First-principles data

[hybrid DFT (HSE06)] Ba2IrNbO6 (space group Fm-3m): electronic permittivity = 5.85, refractive index = 2.42, birefringence = 0.000, reflectance below the gap = 0.172, electronic polarisability = 19.7 Å³ per formula unit
[DFT (r2SCAN)] BaAg₂HfF₈ (space group P2/m) (remark: has imaginary modes): electronic permittivity = 2.50, refractive index = 1.58, birefringence = 0.032, reflectance below the gap = 0.051, electronic polarisability = 15.5 Å³ per formula unit, highest polar longitudinal frequency = 532 cm-1